WF₆ on alpha-cristobalite SiO₂(101) bearing 4.9 surface Si-CH₃ groups per nm², coverage 0.61 per nm², intact by r2SCAN+rVV10 (remark: not checked against measurements; at best metastable, as a reacted form is lower in r2SCAN+rVV10) -> ΔE_ads (negative means binding) -0.27 eV
diamond cubic Si (Fd3̄m), Zn_{Si}–Cuᵢ, charge +1, spin 1, about C3v symmetry, nucleus: Si with 4 Si at 2.35 Å, 3.83 Å from the atom with the most spin, mean of 3 alike by PBEsol on HSE06 geometries (remark: the ground state is unsure; probably depends on the cell's size; the isotropic part lacks core polarization) -> isotropic hyperfine constant a(²⁹Si) -4.78 MHz, A_dip(²⁹Si) (A∥ = A_iso + 2A_dip) -1.92 MHz
a-SiBCN (8 at.% H, Si₂₈B₂₄N₅₄C₈H₁₀ supercell), reaction Si-N + NH3 → Si-NH2 + H-N of one molecule with one Si-N bond, at one 1.71 Å bond picked for a low transition state, with the attacked Si bonded to 2 N and 1 C, and the leaving N to 3 Si at angles of 112° and 114° to the bond by transition-state theory on r2SCAN+rVV10 (remark: not checked against measurements; the glass is a bond-switching model; this glass's gap and easiest reactions may be those of defects; may be several orders of magnitude too high; the attacked bond doesn't fully break; no tunnelling or back reaction) -> log10 of the rate constant in s⁻¹ from the pre-reaction complex at 25 °C -9.7, decadic logarithm of the rate in s⁻¹, normalised per bond, with the dissolved molecules in equilibrium with 1 bar of gas at 25 °C -9.7
gas-phase dissociative ionization e⁻ + GeHMeCl → GeMeCl⁺ + H + 2 e⁻ by PBE0-D3(BJ)//ωB97X-D3(BJ) (remark: not checked against measurements) -> thermochemical threshold at 0 K 10.52 eV
gaseous As(tBu)Cl2, name: (tert-butyl)dichloroarsine by B2GP-PLYP-D3(BJ)//ωB97X-D3(BJ) -> ionization energy without geometry relaxation 9.27 eV
antipolar orthorhombic (Pbca) Hf₀.₅Zr₀.₅O₂ doped with 12.5 cat.% Bi, charge-compensated by oxygen vacancies on 3.12% of the O sites, stress-free, one quasi-random Hf14Zr14Bi4O62 cell by r2SCAN+rVV10 -> effective number of nearest neighbors of O 3.3, mean bond distance of O to its bonded neighbours 2.147 Å
melt-quenched amorphous InGaZnO₄ (quench rate 270 K/ps), Zn atom (bonded to 4 O at 1.89 to 2.11 Å) (the 3rd highest in coupling of 3 such), defect-free, quenched sample 8 by HSE06 on r2SCAN geometries (remark: such values missed their lab check; a learned potential made the glass) -> ⁶⁷Zn NQCC (C_Q) -30.6 MHz
antipolar orthorhombic (Pbca) Hf₀.₅Zr₀.₅O₂ doped with 6.25 cat.% Gd, charge-compensated by oxygen vacancies on 1.56% of the O sites, clamped to the polar phase's (111) plane at +3% biaxial strain, in its own lowest orientation, one quasi-random Hf15Zr15Gd2O63 cell by GGA-PBEsol (remark: not checked against measurements) -> relative energy with respect to the ferroelectric Pca2_1 film -10.8 meV per formula unit
rutile GeO2 (P42/mnm), Sn on Ge's site by DD-RSH-CAM -> r_min(Sn–O), charge state q = +2 1.90 Å, off-center displacement of Sn (charge state +2) 0.33 Å, r_min(Sn–O), charge state q = 0 2.01 Å, off-center displacement of Sn (charge state 0) 0.00 Å
2×1-reconstructed Si(001), otherwise H-terminated, reaction SiHCl3(g) → SiHCl2* + Cl* (dissociative adsorption; SiHCl2 goes to the Si atom and Cl to the Ga atom) at the two atoms of one dimer (bare Si and bare Ga), 2.36 nm² cell by transition-state theory on HSE06-D3(BJ)//r2SCAN+rVV10 (remark: r2SCAN+rVV10 missed its lab check on barriers) -> log10 of the rate in s⁻¹ per unoccupied site for gas-phase reactant at 1 Torr crossing the barrier at 400 °C 1.3, log10 of the rate in s⁻¹ per unoccupied site for gas-phase reactant at 1 Torr crossing the barrier at 600 °C 1.3, log10 of the rate in s⁻¹ per unoccupied site for gas-phase reactant at 1 Torr crossing the barrier at 800 °C 1.4, log10 of the rate in s⁻¹ per unoccupied site for gas-phase reactant at 1 Torr crossing the barrier at 1000 °C 1.5, log₁₀ of the first-order rate constant for reaction from the adsorbed state, in s⁻¹, at 400 °C 8.4, log₁₀ of the first-order rate constant for reaction from the adsorbed state, in s⁻¹, at 600 °C 9.2
gas-phase dissociation Mg(NH2)(NEt2)⁺ → Mg(NH2) + NEt2⁺ (rearranged) by ωB97M-V//ωB97X-D3(BJ) (remark: not checked against measurements) -> dissociation energy D_0 1.12 eV
HNCO bound to hydroxylated α-Al₂O₃(0001), areal density of bridging OH 15.3/nm², coverage 0.73 per nm², intact by r2SCAN+rVV10 -> net Bader charge of the adsorbate -0.07 e, adsorption-induced vacuum level shift 0.64 eV
bare Ru(0001) surface, reaction AlMe3 → AlMe2* + Me* (AlMe3 = trimethylaluminium) at a full inhibitor layer of acetic acid (bound by AcOH → C2H3O2* + ½ H2; 7.6 per nm²), 1.57 nm² cell, gas at 10 Pa by transition-state theory on optB88-vdW//r2SCAN+rVV10 (remark: not checked against measurements; from a constrained structure, not a true saddle; the final products' energy is unknown; the inhibitors move aside, over an unknown barrier; with estimated vibrations) -> log10(net TOF / s⁻¹) at 150 °C, without competing reactions -33.6, log10(net TOF / s⁻¹) at 250 °C, without competing reactions -27.4, log10(net TOF / s⁻¹) at 350 °C, without competing reactions -23.2
gas-phase dissociation MoCpMe → MoCp + CH3 by B2GP-PLYP-D3(BJ)//ωB97X-D3(BJ) (remark: not checked against measurements) -> dissociation energy at 0 K 3.16 eV
the aqueous cleavage of the Si-Si bond of SiH(SiH3)2-SiH3 (a cluster model of silicon) by water (helped by ethylenediamine), 3 further explicit waters, etchant at 1 mol/L, associative path by ωB97M-V/SMD//B3LYP-D4 (remark: this method missed its lab check) -> G(reactant complex) − G(separated reactants) at 25 °C 22.8 kJ mol⁻¹, relative Gibbs energy of TS1 (Si-O formation, 25 °C, separated reactants taken as zero) 70.6 kJ mol⁻¹, G(first intermediate, adduct) − G(separated reactants) at 25 °C 59.6 kJ mol⁻¹, ΔG(TS2) vs. separated reactants (Si-Si breaks, H transfer, 25 °C) 76.0 kJ mol⁻¹, Gibbs energy of the 2nd intermediate with respect to the infinitely separated reactants at 25 °C (bond ruptured, new group attached to the centre) 69.9 kJ mol⁻¹, free energy of the H-transfer transition state TS3 relative to the isolated reactants at 25 °C 81.4 kJ mol⁻¹
Mo(110) with 0.9 F per nm² on its terrace, etch step *MoF + *F → MoF2(g) (the Mo is an adatom, and takes F from the terrace), 1.12 nm² cell by RPBE//r2SCAN+rVV10 (remark: not checked against measurements; a higher saddle may lie on the way) -> energy barrier 0.61 eV, reverse barrier height referenced to the adsorbed products 0.20 eV